First-principles data

1. Mg6GeO8 (Fm-3m): GGA-PBEsol calculated band gap 4.3 eV
2. Y6C2PS3 (No. 12): r²SCAN calculated band gap 0.0 eV
3. Ga3InTe2Se2 (No. 8), nanosheet, 1 layer: GW (G0W0 from r2SCAN) calculated band gap 2.3 eV
4. ScCuSnS3 (Cmc21), (110) surface, 7.2 Å film: HSE12 calculated band gap 2.4 eV
5. Ce2Li3C4O12F (No. 194): r²SCAN calculated band gap 0.4 eV
6. (100) ordered Mg0.4Zn0.6S surface (No. 119), 7.7 Å film: GAM calculated band gap 3.0 eV
7. Mo2C (Pnnm), (010) surface, 13.0 Å film: HISS+SOC calculated band gap 0.0 eV; vs expt.: bulk MoC0.5 (alloy, β, hexagonal, P63/mmc): band gap = 0 eV (a metal, no gap)
8. AuTi4C2Sb (No. 187): HSE06 calculated band gap 0.0 eV
9. (101) CrNbN surface (No. 129), 11.1 Å film: HISS calculated band gap 0.0 eV
10. (11-20) TaZr2C2N surface (No. 156), 4.8 Å film: r²SCAN calculated band gap 0.0 eV
11. (100) SnZnCs2Te4 surface (No. 121), 18.0 Å film: HSE12s+SOC calculated band gap 1.6 eV
12. (10-10) Cu2PtSc4Mg surface (No. 166), 5.4 Å film: HSE06 calculated band gap 0.0 eV
13. (110) ordered In0.6Ga0.4Te surface (No. 139), 12.1 Å film: HSE12 calculated band gap 0.0 eV
14. TlLi2Cl3 (No. 71): mBEEF calculated band gap 4.4 eV
15. (010) PdY2Ge surface (No. 38), 7.7 Å film: HSE06 calculated band gap 0.0 eV
16. (001) GaTi2 surface (No. 63), 4.5 Å film: HSE06 calculated band gap 0.0 eV